Computed values

Q: What does r2SCAN ΔSCF on HSE06 geometries give for a Si atom (bonded to 3 O at 1.61 to 1.63 Å and 1 Si at 2.46 Å; 1.5 Å from the defect's centre; 3.6 Å into the amorphous SiO2 from the interface at the C face (000-1) of 4H-SiC) at an O vacancy (charge 0; 2.3 Å into the amorphous SiO2 from the interface at the C face (000-1) of 4H-SiC) in a stack of nitrided SiO2/4H-SiC (polar faces) (remark: atoms' shifts narrowly missed their lab check; one small model of the interface; the frozen core made Si's shifts 12% too large in test molecules)?
A: The Si 2p chemical shift relative to the same atom in the absence of the defect is -0.91 eV.

Q: What does HSE06 ΔSCF give for a Si atom (bonded to 1 F at 1.58 Å and 3 O at 1.60 to 1.63 Å; bonded to the added F; 1.9 Å into the amorphous SiO2 from the interface) at a regular Si-Si bond with added 2 F (charge 0; 1.1 Å into the amorphous SiO2 from the interface) in a stack of SiO2 on (001) silicon (remark: atoms' shifts narrowly missed their lab check; one small model of the interface; atoms move off their sites; the frozen core made Si's shifts 12% too large in test molecules; includes this model's interface dipole)?
A: The ΔE_B(Si 2p) referenced to the mean E_B inside the Si without the defect is 4.19 eV.